{"formula": "Al2InSb3", "sg": "#156", "xc": "BLYP+D3", "elastic Debye temperature θ_D [K]": 254.1}
{"formula": "beta-quartz silica", "case": "(10-10) plane strained biaxially by +2.4%", "xc": "r2SCAN", "electron band mass [mₑ]": 0.52, "experimental value": "SiO2 (amorphous): electron mass 0.5 m_e (film, tunnelling effective mass, thermally grown thin oxide, Fowler-Nordheim tunnelling)"}
{"formula": "TiZrSrBaO6", "sg": "#47", "xc": "PBE", "harmonic mean of the directional hole effective masses [mₑ]": 1.285}
{"formula": "Ni6PtFe", "sg": "#123", "xc": "r2SCAN", "remark": "doubtful: it includes the strain energy of another functional's geometry", "heat of formation [eV atom⁻¹]": -0.09}